First-principles data

1. LaPt4Sn2 in I4/mcm: r2SCAN tin 5s occupation number per atom 1.4, barycentre of the filled part of the Sn 5s band referenced to the Fermi energy -8.28 eV, tin 5p occupation number per atom 2.7, barycentre of the filled part of the Sn 5p band referenced to the Fermi energy -4.04 eV
2. thallium triborate in C2/c: r2SCAN thallium 6s occupation number per atom 1.8, normalized first moment of the occupied Tl 6s projected density of states about the VBM -2.65 eV, thallium 6p occupation number per atom 0.6, normalized first moment of the occupied Tl 6p projected density of states about the VBM -3.03 eV, boron 2p occupation number per atom 1.1, normalized first moment of the occupied B 2p projected density of states about the VBM -5.88 eV
3. SiPI in Pca2₁: r2SCAN+rVV10 silicon 3p occupation number per atom 2.4, phosphorus 3p occupation number per atom 3.7, iodine 5p occupation number per atom 5.1, normalized first moment of the occupied I 5p projected density of states about the VBM -1.74 eV
4. Ti₂FeIr₂CuIn₂ in P4̄m2: r2SCAN titanium 3d occupation number per atom 2.8, barycentre of the filled part of the Ti 3d band referenced to the Fermi energy -2.19 eV, iron 3d occupation number per atom 6.8, barycentre of the filled part of the Fe 3d band referenced to the Fermi energy -2.30 eV, iridium 5d occupation number per atom 8.1, barycentre of the filled part of the Ir 5d band referenced to the Fermi energy -3.01 eV
5. Zr₄Ru₂Rh in R3̄m: r2SCAN zirconium 4d occupation number per atom 2.9, barycentre of the filled part of the Zr 4d band referenced to the Fermi energy -2.44 eV, ruthenium 4d occupation number per atom 7.4, barycentre of the filled part of the Ru 4d band referenced to the Fermi energy -2.65 eV, rhodium 4d occupation number per atom 8.3, barycentre of the filled part of the Rh 4d band referenced to the Fermi energy -3.23 eV
6. Ba₆Au₃Sb in P2₁/m: r2SCAN barium 5p occupation number per atom 6.0, barycentre of the filled part of the Ba 5p band referenced to the Fermi energy -14.49 eV, gold 5d occupation number per atom 9.9, barycentre of the filled part of the Au 5d band referenced to the Fermi energy -4.77 eV, antimony 5s occupation number per atom 1.8, barycentre of the filled part of the Sb 5s band referenced to the Fermi energy -8.67 eV
7. CuAg7 in R-3m: r2SCAN copper 3d occupation number per atom 9.8, barycentre of the filled part of the Cu 3d band referenced to the Fermi energy -2.46 eV, silver 4d occupation number per atom 9.9, barycentre of the filled part of the Ag 4d band referenced to the Fermi energy -4.82 eV
8. GdRuGa₃ in Pm3̄m: r2SCAN gadolinium 5d occupation number per atom 2.4, barycentre of the filled part of the Gd 5d band referenced to the Fermi energy -2.67 eV, gadolinium 4f occupation number per atom 7.1, barycentre of the filled part of the Gd 4f band referenced to the Fermi energy -4.89 eV, ruthenium 4d occupation number per atom 7.4, barycentre of the filled part of the Ru 4d band referenced to the Fermi energy -2.03 eV
9. RbK3P2O7 in C2221: r2SCAN oxygen 2p occupation number per atom 5.1, normalized first moment of the occupied O 2p projected density of states about the VBM -2.26 eV
10. CuFe2I6Br2 in P-1: r2SCAN+U+rVV10 bromine 4p occupation number per atom 5.4, normalized first moment of the occupied Br 4p projected density of states about the VBM -1.64 eV
11. Tl₃VF₆ in R3̄m: r2SCAN+U fluorine 2p occupation number per atom 5.6, normalized first moment of the occupied F 2p projected density of states about the VBM -4.58 eV
12. CaPd₆Al₁₂ in R3̄m: r2SCAN palladium 4d occupation number per atom 9.3, barycentre of the filled part of the Pd 4d band referenced to the Fermi energy -4.43 eV, aluminum 3p occupation number per atom 2.2, barycentre of the filled part of the Al 3p band referenced to the Fermi energy -3.71 eV